{"formula": "U-Ir-Sn compound U2Ir2Sn", "sg": "P4/mbm", "case": "(100) face, film thickness 11.4 Å", "xc": "PBEsol+SOC", "remark": "doubtful", "calculated bandgap [eV]": 0.0}
{"formula": "magnesium zinc oxide (Mg4Zn3O7)", "sg": "R3", "case": "neutral O vacancy (site 1 of 3), 28 atoms per supercell, pure elements as reference", "xc": "DFT (PBEsol)", "energy of formation [eV]": 5.5}